Computed values

formula, symmetry, system, method, remark, result
C2H7N3Se2, P-1, -, r2SCAN+D3(BJ), -, crystallographic density Dx 2.633 g cm⁻³; mean nearest-neighbour distance 1.219 Å; unit-cell parameter a 4.695 Å; b-axis lattice constant 7.207 Å; lattice constant c 8.922 Å; average distance from the Se site to the atoms in its nearest-neighbour shell 1.912 Å
Pb2Cd4SSe5, P3m1, -, r2SCAN+rVV10, -, V/N 30.8 Å³ per atom
PdCu8, I4/mmm, uniaxial strain ∥ [001]: +1.2%, LDA, "doubtful: the k-mesh, or the interpolation on it, may be too coarse", electronic DOS in a window of about ±0.2 eV centered on the Fermi energy 0.282 states/eV per atom
Co5Ni2, C2/m, -, EAM (force field), -, V/N 11.1 Å³ per atom
Pt2Co5Ni3, P3m1, under 5 GPa, PBEsol, -, unit-cell parameter a 2.560 Å; lattice constant c 20.09 Å; crystallographic density Dx 12.54 g cm⁻³; mean nearest-neighbour distance 2.434 Å; minimum first-shell distance around Pt 2.560 Å; first-shell Pt bond distance (max.) 2.641 Å
Mg3PN3, P63/mmc, under 4.5 GPa, r2SCAN-L, -, computed bandgap energy 0.00 eV
Hf2Ti4PtSb, Pm, -, r²SCAN, -, ⟨d⟩ from the Pt site to its 12 NNs 2.908 Å
BeMg3Se2Te2, Pmm2, -, r²SCAN, doubtful, hole eff. mass (directional harmonic avg.) 0.506 mₑ
YNiMn, Pmma, -, PET-OMat-S (machine-learned potential), -, ΔEf -0.09 eV/atom
Pb4Sn2Se5Te, P3m1, strained +2.4% in shear between [1-100] and [11-20], HISS, -, computed bandgap energy 0.27 eV
HfSn2S4Se2, Cm, -, rev-vdW-DF2, -, ΔEf -0.80 eV/atom
Cr2TaNbC4, P2/m, -, PBEsol, -, lowest zone-centre optic mode frequency (negative when imaginary) 83.36 cm^-1
Ti3Si5C8, P3m1, -, HSE06, -, computed bandgap energy 1.79 eV
TaCo8, I4/mmm, -, EAM (force field), -, G_VRH 67.35 GPa; Hill-averaged Young's modulus 180.4 GPa; C11 288.4 GPa; C12 102.8 GPa; C13 165.6 GPa; C33 237.5 GPa
ScInAl2N4, Cmmm, -, SCAN+rVV10, doubtful: it includes the strain energy of another functional's geometry, ΔEf -1.09 eV/atom
ZnPbSeTe, P3m1, on the lattice of ZnHgSeTe, HSE06, -, computed min. direct gap 0.918 eV